First-principles data

Ag3 Na2 Rb1 Sb2 in R-3m by r2SCAN+rVV10 => energy above the convex hull 0.0 meV atom⁻¹, cohesive energy 2.63 eV/atom, ρ 5.32 g/cm3, E$_{form}$ (SOC) -0.357 eV/atom